NbSi$_{2}$ [P6$_{2}$22, No. 180], Be diffusing by the vacancy mechanism, substitutional on the Si site, paired with V_Si / RPBE on r2SCAN geometries (remark: not checked against measurements; activation energies built on it missed their lab check) / E$_{m}$ in the (001) plane: 0.83 eV / upper bound on the migration barrier for three-dimensional diffusion: 1.03 eV / maximum saddle-point energy of the dopant-moving jumps, with the lowest dopant–vacancy pair as zero: 0.83 eV